Simulation summary

compound  symmetry  theory  result
Ba2Hg3O4I2  C2/m  LDA  formation energy per atom -1.4 eV/atom
Ca2CrSbO6  P21/m  r2SCAN+U  cell volume per atom 12 Å^3/atom